Computed values

According to RPBE//r²SCAN+rVV10, the reaction Ga-O-H* + SiMe3(NMe2) → Ga-O-SiMe3* + HNMe2 (next cycle's ligand exchange; following O-H* + GaMe3 → O-GaMe2* + CH4 and then O-GaMe2* + H2O → O-GaMe(OH)* + CH4 and then O-GaMe(OH)* + H2O → O-Ga(OH)2* + CH4; the grafted Ga is bonded to one O and one OH of the surface) on (101)-oriented alpha-cristobalite SiO2 with a silanol number of 4.9 OH/nm2 (all single silanols) (computational cell spanning 1.63 nm^2) (remark: not checked against measurements; includes a rearrangement of the surface; the starting surface has a lower form) has a reactant adsorption energy (negative if bound) of -0.31 eV.
According to RPBE//r²SCAN+rVV10, the etch step (*Si)2(*SiH)Si• + IF5(g) → (*Si)2(*SiH)SiF + IF4(g) (the dangling bond taking F from IF5) on Si(100)-(2×1), with one H on each dimer atom (1.18 nm² cell) (remark: not checked against measurements) has a reactant adsorption energy (negative if bound) of 0.21 eV.
According to rev-vdW-DF2//r²SCAN+rVV10, the etch step (*Ge)SiH2(OH) + HCl(g) → *GeH + SiH2Cl(OH)(g) (HCl breaking the last Si-Ge back bond) on Ge(111), with one H on each top Ge atom (1.25 nm² cell) (remark: not checked against measurements) has a reactant adsorption energy (negative if bound) of -0.30 eV, an overall reaction energy (isolated reactants to isolated products) of -0.56 eV, a reaction energy before product desorption (relative to isolated reactants) of -0.78 eV and a desorption energy of the gas-phase product of 0.22 eV.